Calculated properties

Nb3Ru2O10 (110) in No. 136
functional: r2SCAN
work function: 5.42 eV

Cu3Pt6Co18Si in No. 164
functional: r2SCAN
remark: the magnetic order is undecided
net moment: 1.28 μB/atom

AlGa16Os6Sc6 in No. 225
functional: r2SCAN
density: 8.76 g/cm³
energy above competing phases: 59 meV/atom
cohesive energy: 4.68 eV/atom
states at Fermi level: 0.42 per eV per atom

Ir4LaRbSi4 in No. 123
functional: r2SCAN
density: 9.14 g/cm³
cohesive energy: 5.99 eV/atom
states at Fermi level: 0.385 per eV per atom

CsTi6Ru8Os8Al8As2 in P4/mmm
functional: r2SCAN
shear modulus: 68 GPa
Young's modulus: 171 GPa

Nb4CuNa3O12 in No. 2
functional: r2SCAN
bulk modulus: 84 GPa

MoNb8TiCu8Na2Cs20Te40 in No. 5
functional: r2SCAN+rVV10
energy of formation: -0.82 eV/atom

Au2Ta in No. 71
functional: r2SCAN with the RPA's correction
mean energy of a set of vacancies with the RPA's correction: 1.38 eV

CoGe2O6 in P42/mnm
functional: r2SCAN+U
largest atomic moment: 0.89 μB
magnetisation: 0.00 T
lead of parallel spins over the best other order: -5 meV per magnetic atom

BiSr2 in No. 139
functional: r2SCAN
density: 5.38 g/cm³
energy above competing phases: 24 meV/atom
cohesive energy: 2.90 eV/atom
states at Fermi level: 0.30 per eV per atom
measured: density 5.75 g/cm³ (La2Sb type, X-ray diffraction)

BiHf2 in No. 12
functional: r2SCAN
bulk modulus: 103 GPa

potassium metaaluminate in No. 33
functional: r2SCAN
bulk modulus: 74 GPa

LaBaSiN3 in No. 64
functional: r2SCAN+rVV10
calculated least direct gap: 2.13 eV

GaZr2SiTe2 in P-4m2
functional: r2SCAN
volume: 23.5 Å³/atom

lanthanum gallium germanate (10-10) in No. 150
functional: r2SCAN
surface energy: 1.09 J/m2

W7Cs16O29 in No. 1
functional: r2SCAN
calculated band gap: 2.76 eV